Simulation summary

## MgTi2SnO6 (#147)
r2SCAN+rVV10 results
volume: 12.7 Å³ per atom

## ThPa8Co6 (#148)
r²SCAN results
energy of formation: -0.13 eV per atom

## W7Os3B2C6 (#187)
r²SCAN results
energy of formation: -0.18 eV per atom

## Li2MnGe (#216)
r²SCAN results
energy of formation: -0.33 eV per atom

## Lu3SbO7 (#63)
r2SCANh results
volume: 12.6 Å³ per atom

## LuBi2O4Br (P4/mmm)
r2SCAN+rVV10 results
net moment: 0.00 μB per atom

## BePdF6 (#1)
r²SCAN results
density: 4.15 g/cm³
energy above competing phases: 24 meV/atom
cohesive energy: 3.79 eV/atom

## Cs2TiS3 (Cmcm)
r2SCAN+rVV10 results
volume: 37.2 Å³ per atom